Q: What does r2SCAN+rVV10 give for the band of the O-C stretch of CH3 bonded to O (mixed with the rock of CH3 bonded to O; the higher in wavenumber of 2 such; one mode per cell) at the reacting site after the step O-H* + Hf(OMe)4 → O-Hf(OMe)3* + MeOH on hydroxylated α-Al2O3(0001), with 15.3 bridging OH per nm² (1.4 nm² cell) (remark: not checked against measurements; the product may have lower forms)?
A: The infrared intensity (per cell, field normal to the surface) is 58 km/mol.

Task: estimate the transition-state theory on optB88-vdW//r2SCAN+rVV10 result for the reaction Hf(OtBu)4 → C16H35HfO4* + H* (by C-H scission; Hf(OtBu)4 = tetrakis(tert-butoxo)hafnium) at a full inhibitor layer of butylphosphonic acid (bound by BuPO3H2 → PC4H10O3* + ½ H2; 5.4 per nm²), less one molecule per cell, on clean Cu(111) surface (1.48 nm² surface unit cell, gas-phase pressure of 10 Pa) (remark: not checked against measurements; a surface atom is drawn up, over an unknown barrier; from a constrained structure, not a true saddle; the inhibitors move aside, over an unknown barrier; the reference layer relaxed to a lower form; with estimated vibrations).
Answer: log10 of the rate constant of the reaction from the adsorbed state in s⁻¹ (250 °C) -17.2

Task: estimate the detailed balance with unit sticking on rev-vdW-DF2 result for MoCl3 adsorbed on Si-terminated hexagonal MoSi2(10-11) (remark: this method missed its lab check on binding energies; the surface itself rearranges; some starts fell apart, so it may be short-lived).
Answer: log10 of the desorption rate constant in s⁻¹ (200 °C) -21.2, log10 of the desorption rate constant in s⁻¹ (300 °C) -14.3 and log10 of the desorption rate constant in s⁻¹ (400 °C) -9.5

Task: estimate the PBEsol result for AlN (wurtzite), Zn content 4.17% and Ta content 2.08% of cation sites (zero pressure, single Al45Zn2TaN48 SQS realization, lowest switching path found with all atoms free to move independently, 48 f.u.) (remark: not checked against measurements).
Answer: switching barrier 87.8 meV per formula unit